Q: What does r2SCAN give for nitrogen substituting for oxygen adjacent to an indium vacancy in bixbyite indium oxide (Ia-3, No. 206) (charge 0, C1 symmetry, local vibrational mode: the highest of 2, mainly a stretch of O-N)?
A: The fraction of the mode's kinetic energy localized on the defect's N atom is 0.55, the fraction of the mode's kinetic energy on one O atom 1.25 Å from the defect N atom is 0.45 and the angle between ⟨110⟩ and the displacement of the defect N atom is 4 deg.

Q: What does r2SCAN give for S on N's site next to interstitial F in wurtzite GaN (P63mc) (charge 0, Cs symmetry, local vibrational mode: the 4th highest of 7, in a phonon gap)?
A: The fraction of the mode's kinetic energy localized on the defect's F atom is 0.68, the fraction of the mode's kinetic energy on one N atom 2.34 Å from the defect F atom is 0.04, the fraction of the mode's kinetic energy on one N atom 2.35 Å from the defect F atom is 0.04, the fraction of the mode's kinetic energy on one S atom 2.35 Å from the defect F atom is 0.03, the fraction of the mode's kinetic energy on one N atom 2.45 Å from the defect F atom is 0.03 and the fraction of the mode's kinetic energy on one N atom 2.44 Å from the defect F atom is 0.03.

Task: estimate the r2SCAN result for magnesium substituting for silicon adjacent to an interstitial fluorine atom in 4H-silicon carbide (4H polytype, charge -1, C1 but nearly Cs symmetry, local vibrational mode: the 2nd highest of 6 found about its light atoms, mostly of atoms other than the defect's F and Mg) (remark: the structure changed as it relaxed; further local modes may be missing; may lie within the host's longitudinal optical band).
Answer: kinetic energy fraction of the mode localized on a C neighbor at 2.08 Å from the defect Mg 0.61, kinetic energy fraction of the mode localized on a Si neighbor at 2.60 Å from the defect Mg 0.07, greater of the fractional contributions to the mode kinetic energy from the 2 C neighbours 2.03 Å away from the Mg of the defect 0.04 and kinetic energy fraction of the mode localized on the smaller contributor of the 2 C neighbors at 2.03 Å from the defect Mg 0.04

Q: What does r2SCAN give for Be on Al's site in α-Al2O3 (R-3c) (charge +2, C3 symmetry, local vibrational mode: the only one, 2-fold degenerate) (remark: the ground state's spin is unsure; may lie within the host's longitudinal optical band)?
A: The fraction of the mode's kinetic energy localized on the defect's Be atom is 0.60, the highest single-atom kinetic energy fraction of the mode among 3 O neighbors at 1.58 Å from the defect Be atom is 0.08, the KE(O)/KE(mode) for O at 1.58 Å from defect Be (2nd highest ratio of 3 such atoms) is 0.08 and the fractional contribution to the mode's kinetic energy from the 3rd largest contributor of 3 oxygen atoms 1.58 Å from the defect's beryllium is 0.08.

Q: What does r2SCAN give for Si on In's site next to interstitial H in zinc-blende InP (F-43m) (charge 0, C3v symmetry, local vibrational mode: the highest of 7, mainly a stretch of Si-H)?
A: The fraction of the mode's kinetic energy localized on the defect's H atom is 0.97, the fraction of the mode's kinetic energy localized on the defect's Si atom is 0.03 and the angle between ⟨111⟩ and the displacement of the defect H atom is 0 deg.

Task: estimate the r2SCAN result for a carbon substitutional adjacent to a gallium substitutional in α-germanium (at the measured lattice, charge -1, C3v symmetry, local vibrational mode: the highest of 2, 2-fold degenerate).
Answer: fraction of the mode's kinetic energy localized on the defect's C atom 0.94